Calculated properties

At the OFR2 level, Sr2HfSe4 [I4/mmm] (on the lattice of Ba2HfSe4) shows a theoretical minimum direct band gap of 0.819 eV.

At the HSE level, AuTaO3 [R-3c] shows a softest optical mode frequency at q = 0 (negative if unstable) of -66.44 cm⁻¹.

According to rigid-ion Morse (force field), Sr3Ti2ZrO9 [P-3m1] has a Hill-averaged shear modulus GH of 92.39 GPa, a VRH Young's modulus of 234.7 GPa, an elastic tensor component C11 of 297.7 GPa, an elastic tensor component C12 of 110.1 GPa, an elastic tensor component C13 of 102.3 GPa and an elastic tensor component C33 of 307.2 GPa.

At the r2SCAN+SOC level, Au2InGaSe4 [I-42m] shows a V/N of 26.0 Å³/atom.